Q: What does HSE06 give for Co2Ni3Ag (P4/mmm) (+1.5% biaxial strain in the (001) plane) (remark: doubtful: the cell isn't fully relaxed)?
A: The total magnetic moment per atom is 1.1 Bohr magnetons per atom.